V5Tl2O13 [I4mm]; r²SCAN+U shifted to the HSE06 gap; refractive index at 589 nm (across c): 2.25; refractive index at 589 nm (along c): 2.26
UGa2KCl8 [P2/m]; r²SCAN+rVV10 shifted to the HSE06 gap; refractive index at 589 nm (along b): 1.50; refractive index at 589 nm (at 36° from c): 1.52; refractive index at 589 nm (at 30° from a): 1.84